low-cristobalite SiO2(101) (single-silanol coverage: 4.9 nm⁻²), band of the antisymmetric C-H stretch of CH3 bonded to Si (6 modes per cell) at the reacting site before the step O-SiMe3* + ZrCl4 → O-ZrCl3* + SiMe3Cl (earlier: SiMe3(NMe2) binds at O-H and loses NMe2 as HNMe2), 1.6 nm² surface cell by r2SCAN+rVV10 (remark: such values missed their lab check in r2SCAN+rVV10) => intensity-weighted ⟨ν̃_harm⟩ 3094 cm^-1, anharmonic wavenumber ν̃_anh (Morse approximation) 2968 cm^-1, harmonic vibrational frequency upon H-to-D isotopic substitution 2288 cm^-1